An O atom (bonded to 1 In and 2 Ga; 3.54 Å from the defect) at an O vacancy holding one H (charge -1; as H on metal; the missing O was bonded to 1 In and 2 Ga; nearest metals Ga at 1.6 Å, In at 1.7 Å, Ga at 2.2 Å, Ga at 3.3 Å and In at 3.4 Å) in amorphous In-Ga oxide (In:Ga = 1:5) was studied in LAK on r²SCAN geometries (remark: such values missed their lab check; a learned potential made the glass; metals trap two of the electrons, and in HSE06 such forms are almost never as stable as charge +1; includes a lasting rearrangement of the glass), where its ¹⁷O quadrupole coupling constant (C_Q) equals 5.15 MHz.
the gas-phase dissociative ionization e⁻ + ScCl3(PMe3) → ScCl2(PMe3) + Cl⁺ + 2 e⁻ was studied in B2GP-PLYP-D3(BJ)//ωB97X-D3(BJ) (remark: not checked against measurements), where its 0 K thermochemical limit for the reaction equals 18.46 eV.
an O vacancy near the interface of SiO2 on GaN(1-100) (4.5 Å into the amorphous SiO2 from interface 1, at a site bonded to 2 Si) was studied in TASK (remark: one site in one model; shallow levels aren't counted), where its thermodynamically stable charge state for EF at the GaN valence band maximum equals 2 e and its stable defect charge state at EF = EC of GaN equals 0.00 e.
The Ta-S pair (Ta(Hf)–S(O)) in monoclinic HfO2 in P21/c, monoclinic (charge +1, on the O site with 3 Hf at 2.04 to 2.14 Å, atom: Hf with 6 O at 2.03 to 2.25 Å and 1 S at 2.55 Å, 2.6 Å from the defect) was studied in PBEsol ΔSCF on r²SCAN geometries (remark: such values missed their lab check, which had only other elements; the frozen core may make Hf's shifts 10 to 20% too large), where its Hf 4f binding energy shift with respect to the pristine bulk equals 0.13 eV.
An O atom (bonded to 2 In and 1 Ga at 1.83 to 2.24 Å) in amorphous InGaO_x (In/Ga = 1/1) (defect-free, quenched sample 5) was studied in DFT-r2SCAN (remark: such values missed their lab check; a learned potential made the glass), where its ¹⁷O quadrupole coupling constant (C_Q) equals 5.40 MHz and its ηQ equals 0.58.
Interstitial Pt diffusion in orthorhombic zirconium silicide ZrSi2 in Cmcm, orthorhombic (axes c < a < b) was studied in DFT-r2SCAN (remark: not checked against measurements), where its Em in the (010) plane equals 2.60 eV, its upper bound on the 3D migration barrier equals 5.19 eV and its transition-state solution energy of Pt, highest saddle, vs. elemental bulk Pt equals 1.89 eV.
The Si-Si pair (Si(Al)–Si(Al)) in theta-Al2O3 (charge +1, spin 1/2, on the Al site with 4 O at a mean 1.77 Å and the Al site with 4 O at a mean 1.77 Å, about Cs symmetry, nucleus: Al with 6 O at 1.85 to 1.99 Å, 3.28 Å from the atom with the most spin, mean of 2 alike) was studied in DD-PBE0 on HSE06 geometries (remark: this charge is never the stable one), where its quadrupole coupling constant CQ(²⁷Al) equals 4.24 MHz and its N↑ − N↓ in the atom's Voronoi cell equals 0.007 electrons.
Within r²SCAN-D4//ωB97X-D3(BJ), the gas-phase dissociation Ti(CH2Ph)Cl3 → TiCl3 + CH2Ph (remark: not checked against measurements) is found to have a bond dissociation energy at 0 K of 1.91 eV.
Within RPBE on r²SCAN geometries, vanadium in an interstitial position in tetragonal titanium nitride Ti2N in P42/mnm, tetragonal (remark: not checked against measurements) is found to have a solution energy of V relative to bulk V of 4.65 eV.
Within DFT-r2SCAN, F-43m BP with [S_P] = 2.7×10²¹ cm⁻³ (6.25% of P sites) (periodic array of neutral dopants, at the undoped r2SCAN lattice, no spin-orbit coupling) (remark: the same calculation in HSE06 missed its lab check) is found to have a theoretical band-gap change ΔEg for jellium electron doping of the pure host to the same carrier concentration of -0.020 eV, an optical mass of the pristine host at the same free-electron density with compensating jellium of 0.443 m0 and a bare plasma frequency ωp of the dopant-free host with equally many electrons in jellium of 2.89 eV.
Within rev-vdW-DF2, Ru(CO)5 on Ru(0001) with 7.5 preadsorbed CO per nm² (1.59 nm² cell) (remark: a ligand is bound by another atom than usual; an adsorbed state may be short-lived) is found to have a shortest Ru_ads–Ru_surf distance of 2.70 Å, a closest C(ads)–Ru(surf) contact of 1.96 Å, a closest O(ads)–Ru(surf) contact of 2.21 Å, a r_max(Ru–O), adsorbate-internal bonds of 2.30 Å, a r_max(C–O), adsorbate-internal bonds of 1.23 Å and a r_max(Ru–C), adsorbate-internal bonds of 2.47 Å.
*Al(CH3)2ClI + *Cu → *Al(CH3)ClI + *Cu(CH3) on CuAl2(101) (θ phase, Al/Cu-terminated) was studied in harmonic transition-state theory on optB88-vdW//rev-vdW-DF2 (remark: the same calculation in rev-vdW-DF2 missed its lab check on barriers), where its log10 k_fwd (s⁻¹ per site, unit coverages) at 200 °C equals -1.4, its log10 k_fwd (s⁻¹ per site, unit coverages) at 300 °C equals 0.9, its log10 k_fwd (s⁻¹ per site, unit coverages) at 400 °C equals 2.6 and its log10 of the reverse rate constant in s⁻¹ at 300 °C, per site at unit coverages equals 1.0.
Within rev-vdW-DF2, Al(hfac)(CH3) adsorbed on Al/Cu-terminated η2-CuAl(001) (axes b < c < a) (hfac: hexafluoroacetylacetonate) is found to have a net atoms-in-molecules (AIM) charge of the adsorbate of -1.22 e, a work-function difference between the surface with and without the adsorbate, one adsorbate per 1.48 nm² of 0.35 eV and a highest harmonic vibrational frequency of the adsorbate of 3099 1/cm.
Within DD-PBE0 on HSE06 geometries, a Sc-on-La substitution in hexagonal La2O3 (charge -1, spin 1/2, about Cs symmetry, nucleus: La with 7 O at 2.36 to 2.87 Å, 3.8 Å from the atom with the most spin, mean of 2 alike) (remark: the cell is far too small for this state) is found to have a N↑ − N↓ in the atom's Voronoi cell of 0.061 electrons.
Within ωB97M-V//r²SCAN+rVV10, the etch step *SH + *SH → *S + H2S(g) (H2S forming from SH and a neighbouring SH; once the site has reacted with 2 HCl) on bare zinc-blende ZnS(110) (1.22 nm² cell) (remark: not checked against measurements; a higher saddle may lie on the way; a spin crossing wasn't calculated; other bonds change too; the initial surface may have a lower form; the path doesn't form the gaseous product; the saddle covers only a later part of the step; the saddle covers only part of the step) is found to have a reverse activation barrier relative to the adsorbed products of 1.12 eV.
the gas-phase oxidative addition Pt(CH3)2(CO)2 + CH3OH → PtH(CH3O)(CH3)2(CO)2 was studied in ωB97X-D3(BJ), where its first reactant's Hirshfeld charge on platinum equals 0.27 e, its reacting O-H bond distance in reactant 2 equals 0.96 Å, its Mayer bond order (MBO) of the reactive O–H bond in the second reactant equals 0.98 and its q_Hirshfeld(O) in reactant 2 equals -0.26 e.